DFT results

rev-vdW-DF2 gives the reaction Ir(EtCp)(CO)* → Ir(CO)* + (EtCp)* on Ir(111) an Ir-C bond length in the transition state (breaking bond) of 3.14 angstrom, a TS imaginary mode frequency with a frozen slab (absolute value) of 43 cm^-1, a net Bader charge on the adsorbate in the activated complex of -0.11 e and a ZPE(TS) − ZPE(reactant state) of -0.08 eV.
rev-vdW-DF2 predicts that the reaction Ir(acac)(CO)2* → Ir(acac)(CO)* + CO* on Si-terminated IrSi(011) (axes b < a < c) precovered with 6.4 Cl per nm² (1.57 nm² cell, acac: acetylacetonate) (remark: the surface itself rearranges; the layer rearranges into a higher form than its reference, and a lower one may exist) has an Ir-C bond length in the transition state (breaking bond) of 2.95 angstrom, a TS imaginary mode frequency with a frozen slab (absolute value) of 42 cm^-1, a net Bader charge on the adsorbate in the activated complex of -1.13 e and a ZPE(TS) − ZPE(reactant state) of -0.01 eV.